Simulation summary

wolframite nickel tungsten oxide / DFT (PBEsol) (remark: not the ground state) / calculated band gap Eg: 0.4 eV; vs lab value: band gap 2.97 eV (wolframite)